Simulation summary

Formula	Space group	System	Functional	Remark	Result
Mo2C	Pbcn	Sn-for-C substitution	r²SCAN	-	Bader charge of Sn -0.10 e; magnetic moment of Sn 0 μB; relaxation volume 17.8 Å³; shortest Sn-Mo distance 2.48 Å; shortest Sn-C distance 2.75 Å
W	Pm-3n	vacancy-assisted Sn migration, substitutional on the W site, paired with V_W	r²SCAN	-	Bader charge of Sn (at the transition state) -0.29 e; magnetic moment of Sn (at the transition state) 0 μB; relaxation volume (at the transition state) -2.7 Å³; shortest Sn-W distance (at the transition state) 2.79 Å
tin in place of an niobium atom in amorphous NbN	-	mean across local environments, one per site	r²SCAN	a learned potential made the glass	Bader charge of Sn 0.91 e; Bader volume of Sn 16.0 Å³; magnetic moment of Sn 0 μB; distance from Sn to its nearest atom 2.21 Å
ZB GaAs	-	C-for-As substitution adjacent to a Sn-for-Ga substitution, charge 0, atom: Sn with 1 C at 2.21 Å and 3 As at 2.64 Å, part of the defect	r²SCAN	-	Bader charge of Sn (ground state) 1.00 e
tin in place of an tungsten atom in amorphous W39Si23N38	-	mean across local environments, one per site	r²SCAN	a learned potential made the glass	Bader charge of Sn 0.61 e; Bader volume of Sn 17.3 Å³; magnetic moment of Sn 0 μB; distance from Sn to its nearest atom 2.27 Å